formula & space group & theory & reflectance (450 nm) [%] & reflectance (550 nm) [%] & reflectance (633 nm) [%] & reflectance (650 nm) [%] \\
\hline
LaPd6As4 & P-6m2 & DFT (r2SCAN) & 43 & 43 & 48 & 50 \\
orthorhombic NiPt2Zn & Cmmm & DFT (r2SCAN) & 60 & 60 & 61 & 62 \\
ScSn2 & I41/amd & DFT (r2SCAN) & 55 & 58 & 61 & 60 \\
orthorhombic ordered Ag2In0.5Ga0.5 & Cmcm & DFT (r2SCAN) & 74 & 75 & 74 & 74 \\
monoclinic NiCu4Zn3 & C2/m & DFT (r2SCAN) & 64 & 71 & 72 & 73 \\
tetragonal Sr2Al7Si & P-4m2 & DFT (r2SCAN) & 64 & 61 & 59 & 59 \\
monoclinic BaIrSn & P2_1/c & DFT (r2SCAN) & 41 & 40 & 45 & 46 \\
monoclinic Rh2Zn3Ga2 & C2/m & DFT (r2SCAN) & 48 & 46 & 45 & 45 \\